rev-vdW-DF2//r²SCAN+rVV10 run on amorphous SiO2 dried to 1.4 free OH per nm², with strained Si atoms exposed, Si3H8 adsorbed, 1.45 nm² cell (remark: not checked against measurements; one patch of a glass that a learned potential made; the slab has a lower form) finished: molecular adsorption energy (negative if bound) = -0.52 eV
optB88-vdW//r²SCAN+rVV10 run on clean (0001) facet of Ru, HfCl4 adsorbed on a full inhibitor layer of iodoethane (bound by EtI → C2H4* + I* + ½ H2; 2.5 per nm²), less one molecule per cell,, 1.57 nm² cell (remark: not checked against measurements) finished: molecular adsorption energy (negative if bound) = -2.30 eV
rev-vdW-DF2//r²SCAN+rVV10 run on clean (110) facet of W, MoF6 adsorbed on a full inhibitor layer of pyridine (bound by pyridine → C5H4N* + ½ H2; 4.7 per nm²), less one molecule per cell,, 1.48 nm² cell (remark: not checked against measurements; it binds more strongly between the inhibitors; the adsorbed precursor is ionized, so this holds only at about one per cell) finished: molecular adsorption energy (negative if bound) = -1.89 eV
RPBE//r²SCAN+rVV10 run on clean TiN(100), 1-hexene adsorbed, 1.16 nm² cell (remark: not checked against measurements; crowded by its periodic images) finished: molecular adsorption energy (negative if bound) = 0.53 eV